Computed values

AgCuI2 (Pccm)
functional: DFT-r2SCAN
m*_DOS,e: 0.24 m0
electron effective mass in the lightest direction: 0.24 m0
electron effective mass in the heaviest direction: 0.25 m0
energy separation to the next conduction band at the CBM: 1.31 eV
hole DOS mass: 1.45 m0
effective hole mass m_h* along the direction of smallest mass: 0.95 m0

cubic Li3Sb
functional: DFT-r2SCAN
m*_DOS,e: 0.81 m0
electron effective mass in the lightest direction: 0.36 m0
electron effective mass in the heaviest direction: 0.36 m0
energy separation to the next conduction band at the CBM: 2.33 eV
hole DOS mass: 2.78 m0
effective hole mass m_h* along the direction of smallest mass: 0.36 m0

ReGaSi (P4/nmm)
functional: r2SCAN+rVV10
m*_DOS,e: 1.37 m0
electron effective mass in the lightest direction: 0.39 m0
electron effective mass in the heaviest direction: 0.61 m0
energy separation to the next conduction band at the CBM: 1.97 eV
hole DOS mass: 1.19 m0
effective hole mass m_h* along the direction of smallest mass: 0.25 m0

BeSnN2 (No. 33)
functional: DFT-r2SCAN
m*_DOS,e: 0.23 m0
electron effective mass in the lightest direction: 0.23 m0
electron effective mass in the heaviest direction: 0.27 m0
energy separation to the next conduction band at the CBM: 1.96 eV
hole DOS mass: 1.19 m0
effective hole mass m_h* along the direction of smallest mass: 0.48 m0

vacancy-ordered double perovskite Rb2HfBr6 (No. 225)
functional: r2SCAN+rVV10
m*_DOS,e: 7.51 m0
electron effective mass in the lightest direction: 1.63 m0
electron effective mass in the heaviest direction: 1.67 m0
hole DOS mass: 5.71 m0
effective hole mass m_h* along the direction of smallest mass: 1.43 m0
largest principal effective mass of holes: 1.52 m0

CaCdO2 (No. 166)
functional: DFT-r2SCAN
m*_DOS,e: 0.32 m0
electron effective mass in the lightest direction: 0.32 m0
electron effective mass in the heaviest direction: 0.32 m0
energy separation to the next conduction band at the CBM: 4.41 eV
hole DOS mass: 2.60 m0
effective hole mass m_h* along the direction of smallest mass: 0.92 m0

HgAu2I4 (No. 21)
functional: r2SCAN+rVV10
m*_DOS,e: 0.36 m0
electron effective mass in the lightest direction: 0.33 m0
electron effective mass in the heaviest direction: 0.41 m0
energy separation to the next conduction band at the CBM: 1.90 eV
hole DOS mass: 0.74 m0
effective hole mass m_h* along the direction of smallest mass: 0.25 m0

Cr5O12 (No. 148)
functional: r2SCAN+U
m*_DOS,e: 10.52 m0
smallest vertical gap to the next band up among states near the conduction band edge: 0.00 eV
electron effective mass in the lightest direction: 8.19 m0
electron effective mass in the heaviest direction: 9.65 m0
energy separation to the next conduction band at the CBM: 0.10 eV
hole DOS mass: 17.95 m0

CuZnSn3P5 (No. 5)
functional: r2SCAN+rVV10
m*_DOS,e: 0.07 m0
electron effective mass in the lightest direction: 0.07 m0
electron effective mass in the heaviest direction: 0.09 m0
energy separation to the next conduction band at the CBM: 0.45 eV
hole DOS mass: 0.75 m0
effective hole mass m_h* along the direction of smallest mass: 0.18 m0

γ-AgI
functional: r2SCAN+rVV10
m*_DOS,e: 0.20 m0
electron effective mass in the lightest direction: 0.21 m0
electron effective mass in the heaviest direction: 0.21 m0
energy separation to the next conduction band at the CBM: 4.53 eV
hole DOS mass: 2.12 m0
effective hole mass m_h* along the direction of smallest mass: 0.81 m0
experimental value: AgI (phase not stated): electron mass = 0.53 m_e (weighted average over directions)

CdSbAsO6 (P312)
functional: DFT-r2SCAN
m*_DOS,e: 0.27 m0
electron effective mass in the lightest direction: 0.26 m0
electron effective mass in the heaviest direction: 0.32 m0
energy separation to the next conduction band at the CBM: 3.64 eV
hole DOS mass: 8.57 m0
effective hole mass m_h* along the direction of smallest mass: 2.43 m0

GaTeCl (No. 58)
functional: r2SCAN+rVV10
m*_DOS,e: 1.43 m0
electron effective mass in the lightest direction: 0.20 m0
electron effective mass in the heaviest direction: 3.72 m0
energy separation to the next conduction band at the CBM: 0.15 eV
hole DOS mass: 0.72 m0
effective hole mass m_h* along the direction of smallest mass: 0.20 m0

BiSbTe2S (No. 160)
functional: DFT-r2SCAN
m*_DOS,e: 0.12 m0
electron effective mass along the lightest direction (r2SCAN): 0.12 m0
m_e* (r2SCAN, heaviest direction): 0.16 m0
energy separation to the next conduction band at the CBM: 0.54 eV
hole DOS mass: 0.14 m0
effective hole mass m_h* along the direction of smallest mass: 0.15 m0

InSI (No. 59)
functional: r2SCAN+rVV10
m*_DOS,e: 0.77 m0
electron effective mass in the lightest direction: 0.27 m0
electron effective mass in the heaviest direction: 3.52 m0
energy separation to the next conduction band at the CBM: 0.39 eV
hole DOS mass: 1.13 m0
effective hole mass m_h* along the direction of smallest mass: 0.24 m0

AlGeSe (No. 166)
functional: DFT-r2SCAN
m*_DOS,e: 1.69 m0
electron effective mass in the lightest direction: 0.48 m0
electron effective mass in the heaviest direction: 0.61 m0
energy separation to the next conduction band at the CBM: 0.33 eV
hole DOS mass: 1.62 m0
effective hole mass m_h* along the direction of smallest mass: 0.28 m0

LiNb2O4H (No. 166)
functional: DFT-r2SCAN
m*_DOS,e: 5.22 m0
electron effective mass in the lightest direction: 1.44 m0
electron effective mass in the heaviest direction: 1.98 m0
energy separation to the next conduction band at the CBM: 0.47 eV
hole DOS mass: 0.75 m0
effective hole mass m_h* along the direction of smallest mass: 0.56 m0